Computed values

Formula, Space group, System, Method, Remark, Relative energy taking the Cm atomic ordering with 50% unlike-species pairs as zero [meV/atom]
GaAl2N3, Cm, ordered Cm structure with 39% unlike-atom pairs, HSE03, doubtful: it includes the strain energy of another functional's geometry, 1.571
In3P2As, Cm, Cm order with 44% unlike pairs, PET-OMAD-S (machine-learned potential), -, 1.767
ordered WS1.25Se0.75, Cm, ordered Cm structure with 40% unlike-atom pairs, LDA, doubtful: it includes the strain energy of another functional's geometry, 2.579
Ga2AlAs3, Cm, -, PBEsol, -, -0.812
InAl2Sb3, Cm, ordered Cm structure with 44% unlike-atom pairs, MACE-MPA-0 (machine-learned potential), -, 6.137
Nb3AsP2, Cm, ordered Cm structure with 42% unlike-atom pairs, PET-OMAD-S (machine-learned potential), -, 0.902
W4S3Se5, Cm, Cm order with 40% unlike pairs, r2SCAN+D3(BJ), -, 3.129
MgCdZnO3, P1, ordered P1 structure with 69% unlike-atom pairs, LDA+U, doubtful: it includes the strain energy of another functional's geometry, -18.58